RPBE run on Ni diffusion along the Σ3 (112)[1-10] symmetric tilt grain boundary in fcc Al (remark: the same calculation in r2SCAN missed its lab check) finished: segregation energy from its most stable site in bulk Al (negative if bound) = -0.54 eV